{"compound": "ordered Mg0.75Zn0.25Pt", "space_group": "C2/m", "system": "lead-on-magnesium substitution (next to 8 Pt and 4 Zn), substitution level 1/12", "method": "LDA", "remark": "doubtful: it includes the strain energy of another functional's geometry", "substitutional energy [eV]": 2.2}
{"compound": "ScTaCr4", "space_group": "F-43m", "system": "titanium-on-scandium substitution, substitution level 1/4", "method": "PET-MAD-S 1.6 (machine-learned potential)", "substitutional energy [eV]": -0.7}
{"compound": "H4MnSOCl2", "space_group": "C2", "method": "r2SCAN+D3(BJ)", "mean atomic volume [Å3/atom]": 15}
{"compound": "Sc4C3", "space_group": "I-43d", "system": "bromine-on-carbon substitution, substitution level 1/12", "method": "r²SCAN", "remark": "doubtful: the moment doesn't fit the electron count, so bands are partly filled on this k-mesh", "M_tot per cell [μB]": 2.284, "largest local magnetic moment (spin contribution) [μB]": 0.190}
{"compound": "Sc6PtTe2", "space_group": "P31m", "system": "neutral Sc interstitial, 27-atom cell", "method": "r²SCAN", "density of states within about 0.4 eV of the Fermi energy [states/eV per atom]": 0.891}
{"compound": "SrAsH (110)", "space_group": "P21/m", "system": "9.5 Å thick", "method": "HSE06", "calculated band gap [eV]": 1.6}
{"compound": "Hf4RhAu", "space_group": "P4/mmm", "method": "r²SCAN", "a [Å]": 3.241, "c-axis length [Å]": 11.13}
{"compound": "Al3B2N5", "space_group": "R3m", "system": "neutral aluminum vacancy (site 2 of 3), pure-element reservoirs, 40-atom supercell", "method": "rMS-RPBEl", "remark": "doubtful: it includes the strain energy of another functional's geometry", "formation energy [eV]": 7.3}